DFT results

## InSe(0001) (P-6m2)/cubic K2PdCl6(111) interface
r2SCAN+rVV10 results
ideal work of separation (W_sep): 0.25 J/m2
closest atomic contact across the interface: 3.40 angstrom
interface dipole potential: -0.19 eV

## I41/amd YSi2(001) on P-4m2 InGaP2(001) [zincblende (100)]
r2SCAN+rVV10 with HSE06 band edges results
remark: this method failed a lab check: a barrier's change between two metals on one substrate
n-type Schottky barrier height: 1.28 eV
p-type Schottky barrier height: 0.50 eV

## CaSi on an AlGaAs2(001) substrate
r²SCAN results
energy per unit interface area: -0.45 J/m2

## In3Re on amorphous SiO2
r²SCAN results
remark: a learned potential made the glass
effective workfunction Φ_eff: 4.100 eV
Φm of the separated electrode: 4.126 eV
W_sep (unrelaxed): 0.157 J/m2

## tetragonal HfH2(101)/cubic CeO2(111) interface
r2SCAN+rVV10 results
closest atomic contact across the interface: 2.04 angstrom
interface dipole potential: -0.65 eV

## cubic MgAg(110)/hexagonal Li3P(0001) interface
r2SCAN+rVV10 results
remark: this method failed a lab check: work of separation
ideal work of separation (W_sep): 0.63 J/m2

## Ta2Si on a GaN(10-10) substrate
r²SCAN results
energy per unit interface area: 1.78 J/m2

## SnSe(100) (Pnma)/tetragonal AgAlSe2(101) interface
r2SCAN+rVV10 results
ideal work of separation (W_sep): 0.39 J/m2
closest atomic contact across the interface: 2.43 angstrom
interface dipole potential: -1.29 eV

## cubic TiC(100)/trigonal Ge2Sb2Te5(0001) interface
r2SCAN+rVV10 results
closest atomic contact across the interface: 3.01 angstrom
interface dipole potential: 0.13 eV

## RuSb on a GaN(10-10) substrate
r2SCAN with HSE06 band edges results
remark: this method failed its lab check
n-type Schottky barrier height: 1.38 eV
p-type Schottky barrier height: 1.78 eV

## NiGa on an AlAs(001) substrate
r²SCAN results
energy per unit interface area: 1.05 J/m2

## cubic AlSb(100) on a cubic ZnTe(100) substrate, lattice match 2
HSE06 results
remark: this method missed its lab check
conduction band offset ΔEc (positive if lower in the substrate): -0.37 eV

## cubic CaF2(110)/tetragonal Si3Ge(112) [diamond structure (110)] interface
r2SCAN+rVV10 results
ideal work of separation (W_sep): 0.88 J/m2
closest atomic contact across the interface: 1.78 angstrom
interface dipole potential: -3.29 eV

## Ni(001) on MgGa2O4(001) (spinel structure)
r2SCAN+rVV10 with HSE06 band edges results
n-type Schottky barrier height: 1.55 eV

## Ir(111) bonded to W2C(111)
r2SCAN+rVV10 results
equilibrium interfacial distance d0: 1.72 angstrom

## VH2 on a GaN(0001) substrate
r2SCAN with HSE06 band edges results
remark: this method failed its lab check
n-type Schottky barrier height: 0.48 eV
p-type Schottky barrier height: 2.68 eV

## tetragonal GeO2(100) on a cubic Cu2O(110) substrate
r2SCAN+rVV10 with HSE06 band edges results
valence band offset ΔEv (positive if lower in the substrate): -2.86 eV
conduction band offset ΔEc (positive if lower in the substrate): -1.06 eV

## CuZn(110) bonded to GaPO4(01−12)
r2SCAN+rVV10 with HSE06 band edges results
n-type Schottky barrier height: 2.48 eV

## YC2 on AlGaSb2(001)
r²SCAN results
energy per unit interface area: -0.28 J/m2

## β-AlGaO3/β-Al0.25Ga1.75O3 on β-AlGaO3(−201)
a dielectric-dependent hybrid+SOC results
remark: this method failed a lab check: barrier for holes
valence band offset ΔEv (positive if lower in the second layer): -0.201 eV

## crystalline MoTiC2 deposited on Al2O3
r2SCAN with HSE06 band edges results
remark: a learned potential made the glass; doubtful
p-type Schottky barrier height: 3.909 eV

## tetragonal Ag2ZnSnS4(001) covered by cubic K(100)
r2SCAN+rVV10 with HSE06 band edges results
remark: this method failed a lab check: a barrier's change between two metals on one substrate
n-type Schottky barrier height: 0.17 eV
p-type Schottky barrier height: 1.16 eV

## film of Si0.9La0.1O1.42N0.35 on 4H-SiC
dielectric-dependent PBE0 results
remark: a learned potential made the glass
calculated band gap of the dielectric: 6.970 eV

## orthorhombic SrY2O4(001)/tetragonal MgSb2O6(001) interface
r2SCAN+rVV10 results
ideal work of separation (W_sep): 2.32 J/m2
closest atomic contact across the interface: 2.00 angstrom
interface dipole potential: -1.33 eV

## Sc5Si3 on a Si(110) substrate, with Ga segregation
r²SCAN results
energy per unit interface area: 0.55 J/m2

## film of Hf0.7Sr0.3O1.03N0.44 on GaN
r2SCAN with hybrid band edges results
remark: a learned potential made the glass
valence band offset ΔEv (positive if lower in the insulator): -0.444 eV

## Co(0001)/GaS monolayer contact
r2SCAN+rVV10 with HSE06 band edges results
remark: this method failed a lab check: a barrier's change between two contacts, against spectra
n-type Schottky barrier height: 0.635 eV
p-type Schottky barrier height: 2.639 eV

## I222 Ag2BaSnSe4(010) on F-43m AlAs(111)A
r2SCAN+rVV10 results
ideal work of separation (W_sep): 1.04 J/m2
closest atomic contact across the interface: 2.29 angstrom
interface dipole potential: 0.45 eV

## Pb(001) bonded to BAs(110)
r2SCAN+rVV10 results
remark: this method failed its lab check
separation work: 0.86 J/m2
adhesion work (no more than twice the surface energy of the metal): 0.86 J/m2
contact angle (CA): 32 deg

## tetragonal Hf3Si2(100)/tetragonal Ga2AsP(001) [zincblende (100)] interface
r2SCAN+rVV10 results
remark: this method failed a lab check: work of separation
ideal work of separation (W_sep): 2.75 J/m2

## GaAs/Al0.5Ga0.5As0.875Sb0.125 on GaAs(001)
HSE06+SOC results
conduction band offset ΔEc (positive if lower in the first layer): 0.318 eV
valence band offset ΔEv (positive if lower in the second layer): 0.040 eV
calculated Eg(first layer): 1.304 eV
calculated Eg(second layer): 1.662 eV

## film of Hf0.7Sn0.3O1.71N0.19 on 4H-SiC
r2SCAN with hybrid band edges results
remark: a learned potential made the glass
valence band offset ΔEv (positive if lower in the insulator): 1.653 eV